First-principles data

Task: estimate the WC result for As2AuIn (C2/m, No. 12) ((001) biaxial strain, ε_∥ = +1.6%, ε_⊥ = 0).
Answer: density of states within about 0.2 eV of the Fermi energy 0.257 states/eV per atom and Fermi-surface average of v_F 8.555 10⁵ m/s

Task: estimate the DFT-PBEsol result for barium ruthenate (P6_3mc, No. 186) ((10-10) biaxial strain, ε_∥ = +3%, ε_⊥ = 0).
Answer: density of states within about 0.2 eV of the Fermi energy 0.636 states/eV per atom, strain energy 14.46 meV/atom and avg. in-plane stress (+ = tension) 5.543 GPa

Task: estimate the r²SCAN+rVV10 result for FeMnNi5Pd (Amm2, No. 38).
Answer: density of states within about 0.2 eV of the Fermi energy 0.459 states/eV per atom, spin polarisation near the Fermi level -42.54 % and largest atomic spin magnetic moment 3.726 μ_B

Task: estimate the rev-vdW-DF2 result for MoTaW6 (P4/mmm, No. 123).
Answer: density of states within about 0.2 eV of the Fermi energy 0.387 states/eV per atom

Q: What does OFR2 give for GeMn2V (P4/mmm, No. 123) ((100) biaxial strain, ε = +1.2%) (remark: doubtful)?
A: The density of states within about 0.2 eV of the Fermi energy is 0.523 states/eV per atom, the Fermi-surface average of v_F is 2.565 10⁵ m/s, the spin polarisation near the Fermi level is -91.71 %, the largest atomic spin magnetic moment is 0.862 μ_B, the strain energy is 4.016 meV/atom and the avg. in-plane stress (+ = tension) is 4.964 GPa.

Q: What does DFT-r2SCAN give for CuGeSc (P6_3/mmc, No. 194)?
A: The density of states within about 0.2 eV of the Fermi energy is 0.347 states/eV per atom.

Task: estimate the DFT-PBEsol result for CaKO6Sn2 (Cmmm, No. 65) (in the unit cell of KCaNb2O6).
Answer: density of states within about 0.2 eV of the Fermi energy 0.702 states/eV per atom

Q: What does DFT-HSE06 give for CdCu2Sc4Zn (R-3m, No. 166) ((0001) biaxial strain, ε = +0.75%)?
A: The density of states within about 0.2 eV of the Fermi energy is 0.572 states/eV per atom, the strain energy is 1.244 meV/atom and the avg. in-plane stress (+ = tension) is 1.330 GPa.

Task: estimate the DFT-r2SCAN result for Ge2Mo3V3 (Pmm2, No. 25) (in the unit cell of V3Cr3Ge2).
Answer: density of states within about 0.2 eV of the Fermi energy 0.335 states/eV per atom

Q: What does DFT-r2SCAN give for BInP2 (P3m1, No. 156) ((0001) biaxial strain, ε = -0.75%)?
A: The density of states within about 0.2 eV of the Fermi energy is 0.112 states/eV per atom, the strain energy is 1.308 meV/atom and the avg. in-plane stress (+ = tension) is -1.325 GPa.

Q: What does AM05 give for SnTe4Y4 (C2/m, No. 12) ((100) biaxial strain, ε = +0.75%)?
A: The density of states within about 0.2 eV of the Fermi energy is 0.117 states/eV per atom.

Q: What does vdW-DF3-opt1 give for Ir2CuZn5 (I4/mmm)?
A: The density of states within about 0.2 eV of the Fermi energy is 0.381 states/eV per atom.

Task: estimate the DFT-HSE06 result for Cd3PbSe4 (Pm-3m, No. 221) (in the unit cell of Cd3PbS4).
Answer: density of states within about 0.2 eV of the Fermi energy 0.096 states/eV per atom

Q: What does DFT-r2SCAN give for La5PSb4 (I4/mmm, No. 139) ((001) biaxial strain, ε = +3.6%)?
A: The density of states within about 0.2 eV of the Fermi energy is 0.060 states/eV per atom, the strain energy is 35.11 meV/atom and the avg. in-plane stress (+ = tension) is 4.221 GPa.

Task: estimate the DFT-PBEsol result for As4BiLa5 (I4/mmm, No. 139) (under uniaxial strain of -3% in the [110] direction, other dimensions fixed).
Answer: density of states within about 0.2 eV of the Fermi energy 0.117 states/eV per atom, strain energy 15.35 meV/atom and uniaxial stress σ (positive in tension) -5.749 GPa

Task: estimate the rMS-RPBEl result for NTiW (P4/nmm, No. 129).
Answer: density of states within about 0.2 eV of the Fermi energy 0.628 states/eV per atom

Q: What does DFT-PBEsol give for CdPt2Sc (P4/mmm, No. 123)?
A: The density of states within about 0.2 eV of the Fermi energy is 0.284 states/eV per atom, the Fermi-surface average of v_F is 7.396 10⁵ m/s, the G_VRH is 48.70 GPa, the aggregate Young's modulus Y (VRH) is 132.6 GPa, the c11 is 189.9 GPa and the c12 is 169.0 GPa.

Task: estimate the rMS-RPBEl result for C2CrHf4Te (P-6m2, No. 187).
Answer: density of states within about 0.2 eV of the Fermi energy 0.441 states/eV per atom, spin polarisation near the Fermi level 0.37 % and largest atomic spin magnetic moment 3.406 μ_B

Task: estimate the DFT-PBEsol result for Al3In2NSb4 (R3m, No. 160).
Answer: density of states within about 0.2 eV of the Fermi energy 0.185 states/eV per atom

Task: estimate the DFT-HSE06 result for NbCrN (P4/nmm).
Answer: density of states within about 0.2 eV of the Fermi energy 0.274 states/eV per atom

Q: What does SCAN give for La3RuSn (Pm-3m, No. 221) (under 2 GPa pressure)?
A: The density of states within about 0.2 eV of the Fermi energy is 0.504 states/eV per atom.

Q: What does DFT-r2SCAN give for CoGa5La (P4/mmm, No. 123)?
A: The density of states within about 0.2 eV of the Fermi energy is 0.324 states/eV per atom.

Q: What does DFT-r2SCAN give for Hf3SnC4 (Pm) (on the lattice of Ge3SnC4)?
A: The density of states within about 0.2 eV of the Fermi energy is 0.479 states/eV per atom.

Q: What does DFT-r2SCAN give for Sr2CaRuO6 (I4/m) (-2.4% biaxial strain in the (001) plane, other dimensions held)?
A: The density of states within about 0.2 eV of the Fermi energy is 0.257 states/eV per atom, the spin polarisation near the Fermi level is 99.97 %, the largest atomic spin magnetic moment is 1.178 μ_B, the strain energy is 13.74 meV/atom and the avg. in-plane stress (+ = tension) is -7.311 GPa.